Simulation summary

MgZnO2 (P3m1), (11-20) surface, 9.8 Å film by GGA-PBEsol => electron affinity 3.7 eV
tetragonal AsIn3Sb2 (No. 119), (1 0 0) facet, d_slab = 6.8 Å by LAK => electron affinity 4.4 eV
rutile-type zirconia, (0 0 1) facet, d_slab = 4.8 Å by r2SCAN meta-GGA => electron affinity 1.8 eV [observed: ZrO2 (phase not stated): electron affinity 2.4 eV]
rhombohedral Al2AsP (No. 160), (11-20) facet, d_slab = 5.9 Å by HSE06@PBE => electron affinity 4.9 eV
K2MgH2F2 (I4/mmm), (001) surface, 13.3 Å film by GGA-PBE => electron affinity 0.8 eV
rocksalt zinc oxide, (0 0 1) facet, d_slab = 10.8 Å by PBEsol+D3 => electron affinity 3.8 eV [observed: ZnO (P63mc): electron affinity 4.35 eV (approximate)]
rocksalt lead telluride, (1 1 0) facet, d_slab = 4.6 Å by WC => electron affinity 3.7 eV [observed: PbTe (Fm-3m): electron affinity 4.7 eV]
Bi6Te6SeS2, sheet by HSE06 hybrid DFT => electron affinity 4.5 eV